Computed values

1. AuI⁻ + I dissociation channel of electron attachment to an isolated AuI2 molecule: CCSD(T)//ωB97X-D3(BJ) (remark: not checked against measurements) thermodynamic threshold (T = 0 K) -0.32 eV
2. a free-standing (001) film of 6 cation layers cut from polar orthorhombic (Pca21) HfO2, polar axis c, 1×2 cell, with 2 × (OH⁻ added on the positive face and H⁺ added on the negative face), doped with 1 Ti for Hf per 52 Å² cell, dopants in the outermost cation layer at the polarization's positive face: LDA on r2SCAN+rVV10 geometries (remark: not checked against measurements) doping reaction energy (reactant: rutile TiO2, by-product: monoclinic HfO2) -0.740 eV per Ti
3. isolated system of one neutral sodium atom and one neutral cadmium atom, Φ = V/VC, with VC the bare-nucleus Coulomb repulsion, lowest electronic state found: scalar-relativistic r2SCAN (remark: not checked against measurements) screening function at an interatomic distance of 1.8 Å 0.00105, screening function at an interatomic distance of 2 Å 0.000608, screening function at an interatomic distance of 2.2 Å 0.000333, screening function at an interatomic distance of 2.4 Å 0.000157, screening function at an interatomic distance of 2.6 Å 4.63e-05, screening function at an interatomic distance of 2.8 Å -2.13e-05
4. anatase TiO2 with 1 Al for Ti and 1 interstitial Li in 16 formula units, lowest arrangement found, stress-free, space group C2, the ideal anatase cell's axes a ≤ b: PBEsol on r2SCAN+rVV10 geometries (remark: not checked against measurements) mean Born dynamical charge of titanium in the a direction 6.40 e, average Born effective charge of Ti along the b axis 6.40 e, ⟨Z*cc⟩ of Ti 5.59 e, mean Born dynamical charge of aluminum in the a direction 3.63 e, average Born effective charge of Al along the b axis 3.63 e, ⟨Z*cc⟩ of Al 3.58 e
5. low quartz (O2Si), C-C pair (C_Si–C_O), C1 geometry, q = 0: RPBE at r2SCAN's lattice bond length r(C–C) in the defect center 1.375 angstrom, average C–O distance over 2 O neighbors of the defect C atom closest to O 1.343 angstrom
6. H_i in the interfacial region of SiO2 on Si(110), 7.5 Å into the Si from interface 2, bonded to 2 Si at charge +1, bonded to 1 Si at charge -1, Fermi level at the VBM of Si, against H2 molecules: HSE (remark: one site in one model; not checked against measurements) formation energy (q = +1) 0.87 eV, formation energy (q = 0) 1.84 eV, formation energy (q = -1) 2.44 eV
7. the aqueous cleavage of the Si-O bond of Si(NHSiH3)2(OH)-OSiH3 (a cluster model of silicon oxynitride) by HF, 3 further explicit waters, etchant at 1 mol/L, associative path: ωB97M-V/SMD//B3LYP-D4 (remark: this method missed its lab check) Gibbs free energy of association of the separated reactants into the reactant complex at 25 °C 37.4 kJ/mol, Gibbs free energy of the first transition state (Si-F bond formation and 2 H transfers) relative to the separated reactants at 25 °C 52.7 kJ/mol, relative free energy ΔG of the adduct IM1 at 25 °C (separated reactants taken as zero) 44.1 kJ/mol, G(INT2, adduct) − G(separated reactants) at 25 °C 39.1 kJ/mol, free energy at 25 °C of the third activated complex (cleavage of the Si-O bond) with the separated reactants taken as zero 41.0 kJ/mol, ΔG of the product complex vs. separated reactants (25 °C) 15.1 kJ/mol
8. diamond cubic Si (Fd-3m), O-Al pair (O_i–Al_Si), charge +1, C2v symmetry, local vibrational mode: the 3rd highest of 3: r²SCAN ν_harm 537 1/cm, harmonic vibrational frequency (64-site supercell, single k-point) 544 1/cm
9. zinc-blende AlP (F-43m), interstitial Cu, with the pure elements as reservoirs: r2SCAN with HSE06 band edges (remark: a lower state may be missing; not checked against measurements) ΔHf (EF = E_VBM + Eg/2) 0.95 eV, lowest-formation-energy charge state at midgap 1 e
10. NH2 overlayer on the Si-terminated (011) face of IrSi (b < a < c axis setting), 1.57 nm² of surface per periodic cell: rev-vdW-DF2 (remark: not checked against measurements; the surface itself rearranges; at best metastable in rev-vdW-DF2) average formation energy per adsorbed species at 15.3 per square nanometre, relative to NH3 and H2 in the gas phase 0.25 eV
11. HBr-mediated Al–Sb bond scission in the AlSb model cluster Al(OH)2(H2O)-SbH2 in water, 3 extra explicit H2O, [preassociated etchant] = 1 M, via initial coordination of the entering group to the metal: ωB97M-V/SMD//B3LYP-D4 (remark: this method missed its lab check; includes the metal's uptake of water; the metal may hold too few waters) ΔG of the product complex vs. separated reactants (25 °C) -72.2 kJ/mol
12. Pt(MeCp)Me3 adsorbed on fluorinated wurtzite ZnO(10-10), with 11.9 F per nm², not dissociated, surface concentration 0.75E14 cm-2: RPBE-D3//r2SCAN+rVV10 (remark: not checked against measurements; the surface is metastable, as it has a lower form; a bond of the surface opens) adsorption energy, negative when adsorption is favourable -0.97 eV
13. Lu-doped polar orthorhombic HfO2 (Pca2₁) with Lu on 18.8% of cation sites and charge-compensating vacancies on 4.69% of O sites, zero stress, one Hf26Lu6O61 special quasirandom structure (SQS): r²SCAN (remark: not checked against measurements; the polar phase is strongly distorted; a more distorted form of the stress-free polar phase is lower) lattice constant a 5.213 angstrom, unit-cell dimension along the b axis 5.079 angstrom, unit-cell parameter c 5.129 angstrom
14. zincblende Si0.5Ge0.5 (F-43m), vacancy-C pair (V_Si–C_Si), an ordered alloy, charge +1, spin 1/2, about Cs symmetry, nucleus: Si with 4 Ge at 2.40 to 2.42 Å, 6.33 Å from the atom with the most spin: PBEsol on HSE06 geometries (remark: sensitive to the k-mesh) net spin within the atom's Voronoi cell 0.029 electrons
15. CH3C(O)CHC(O)CHO* + O* -> CH3C(O)CHC(O)CO* + OH* on Cu (111): rev-vdW-DF2 (remark: not checked against measurements) reaction energy E_rxn, non-interacting separate adsorbates -0.10 eV
16. gaseous Pd(acac)2, acac: acetylacetonato: PBE0-D3(BJ) d(Pd-O), centre to ligand 1.977 angstrom, intrinsic atomic orbital charge on the central Pd 0.88 e, Bader partial charge on the Pd centre 1.00 e